compound, symmetry, method, volume per atom [Å³ per atom]
Rh2TaSn, I4/mmm, r2SCAN, 16
La6Ge2N, P21/c, r2SCAN, 30
Sr3Mg2Sn4, C2/m, r2SCAN, 31
Hf2ZnSi, P21/m, r2SCAN, 18
Ba2AgP, R-3m, r2SCAN+rVV10, 38
Ba2Ni3CuSi2, P3m1, r2SCAN, 20
Ba8IrPt2In, P2/m, r2SCAN, 46
NbMnRuGe, F-43m, r2SCAN, 14
K3CdF6, P-1, r2SCAN, 18
TlAg(BF4)2, R-3, r2SCAN, 14
ZnGaAlTe2Se2, C2, r2SCAN+rVV10, 27
C16H10AuN6NaS6, P21/c, r2SCAN+rVV10, 13
Ra2AmOsO6, Fm-3m, r2SCAN, 16
Fe2IrAl, F-43m, r2SCAN, 13
Sc3Ru3AlGe2, P-62m, r2SCAN, 16
BaPt2Ge2, I4/mmm, r2SCAN, 22
CsAsPo2, R-3m, r2SCAN+rVV10, 38
KAgHfSeS2, P21/m, r2SCAN, 24
ordered ScPd2Ga0.5Al0.5, P4/mmm, r2SCAN, 16
CaAg(SO4)2, P-1, r2SCAN, 13
Y3Ir2In4, P-6, r2SCAN, 23
Ag2PO4, I4/mmm, r2SCAN, 17
TlAg2RuF8, P2/m, r2SCAN, 15
ScMg2Zn3, P4/mmm, r2SCAN, 18
SrAg5Te4, Immm, r2SCAN+rVV10, 27
YMn10Fe2, C2221, r2SCAN, 15
Sc2Rh5CuB2, P4/mbm, r2SCAN, 13
Ni4Au, I4/m, r2SCAN, 12
Rb2NiTiS4, P-1, r2SCAN+rVV10, 27
CaV3(P2O7)2, P21/c, r2SCAN+U, 12
NaSnSbTe3, P3m1, r2SCAN+rVV10, 31
GeSbSe, C2/m, r2SCAN+rVV10, 28